{"compound": "AlWTaTi(1 1 0) slab", "space_group": "P4mm, No. 99", "system": "film thickness 9.2 Å", "method": "optB88-vdW", "computed band gap [eV]": 0.00}
{"compound": "CoMn₂Cr", "space_group": "Fm-3m, No. 225", "method": "BEEF-vdW", "remark": "doubtful", "density of states within about 0.4 eV of the Fermi level [states/eV per atom]": 0.552, "spin polarisation near the Fermi level [%]": 34.52, "largest spin moment on one atom [μB]": 2.905}
{"compound": "MoTi₂ZrGe₂", "space_group": "P4mm, No. 99", "method": "r²SCAN", "volume [Å³/atom]": 16.6}
{"compound": "Y₄AsSe₃", "space_group": "I4/mmm, No. 139", "system": "sulfur replacing selenium (S_Se) (site 1 of 2), site fraction 1/12", "method": "SOGGA11", "density of states within about 0.4 eV of the Fermi level [states/eV per atom]": 0.418}
{"compound": "cadmium silicon phosphide(1 1 0) slab", "space_group": "I-42d, No. 122", "system": "film thickness 18.0 Å", "method": "HISS+SOC", "ionization energy [eV]": 6.20}
{"compound": "Ga₂CuLiSe₄", "space_group": "I-42m, No. 121", "method": "PBEsol+D3(BJ)", "computed widest gap near the Fermi level [eV]": 0.514, "computed gap between filled and empty levels [eV]": 0.514}
{"compound": "Ir₄La₈Ba(1 1 0) slab", "space_group": "C2/m, No. 12", "system": "film thickness 12.3 Å", "method": "HSE06", "work function [eV]": 2.59}
{"compound": "Al₂Y₆C(1 1 1) slab", "space_group": "Fm-3m, No. 225", "system": "film thickness 5.5 Å", "method": "HSE06", "density of states within about 0.2 eV of the Fermi level [states/eV per atom]": 1.057}